DFT results

Crystal	Symmetry	Case	Method	Remark	Workfunction [eV]
Ti$_3$Te$_4$	-	(110)-oriented film, around 7 angstroms thick, outermost tellurium swapped out for sulfur	r2SCAN	doubtful	4.5
CaCuP$_2$	-	(100)-oriented film, around 10 Å in thickness, indices relative to the ordered structure's axes, outermost Ca exchanged for La	LDA	doubtful	4.2
(110) Nb$_5$IrRh$_4$ surface	P4/mmm, no. 123	4.0 Å thick layer	r2SCAN	-	4.2
(110) CrNi$_5$Zn$_4$ surface	P4/mmm, no. 123	3.6 Å thick layer	r²SCAN+rVV10	-	4.6
Hf2TaSSe5	Cm	sheet, 2 layers	HSE12s	doubtful	5.0
(010) TaV$_4$Ga$_3$ surface	Immm, no. 71	10.3 Å thick layer	PBEsol	-	5.0
Ti2Ge	P-62m	(10-10) surface, 17.9 Å film	r²SCAN+SOC	-	4.0
VSiO3	C2/c	(001) surface, 7.4 Å film	PBEsol	not the ground state	4.4
(101) Y$_2$ScCu$_3$ surface	P4/mmm, no. 123	6.4 Å thick layer	PBEsol	-	3.5
(0001) PdAu$_2$Zn$_2$ surface	R-3m, no. 166	9.5 Å thick layer	MS0	doubtful	4.6
(100) Au$_3$SbBi$_2$ surface	Cmcm, no. 63	20.4 Å thick layer	AM05	-	4.1
Ta$_4$VMo	-	(110)-oriented film, around 9 Å in thickness	TM	-	4.8
(101) Hf$_2$AgZn$_2$ surface	P4/mbm, no. 127	10.2 Å thick layer	optB88-vdW	-	4.0
BaRhCu$_2$	-	(11-20)-oriented film, around 8 Å in thickness, indices relative to the ordered structure's axes, outermost Cu exchanged for Ag	HSE06	-	3.4
(101) PdFeOTe surface	P4/nmm, no. 129	3.5 Å thick layer	HISS	doubtful: this k-mesh is coarse for a metal	5.4
TaSnS4	C2/m	sheet, 3 layers	rVV10	doubtful	5.8